According to PBEsol on HSE06 geometries, O on As's site in zinc-blende GaAs in F-43m (charge 0, spin 1/2, about C3v symmetry, nucleus: As with 4 Ga at 2.44 to 2.46 Å, 2.46 Å from the atom with the most spin, mean of 3 alike) (remark: this charge is never the stable one; the isotropic part lacks core polarization; in a test radical the isotropic part was over 25% off the all-electron value) has an A_iso(⁷⁵As) of 59.2 MHz and a b(⁷⁵As) (anisotropic hf term, A∥ = a + 2b) of 12.5 MHz.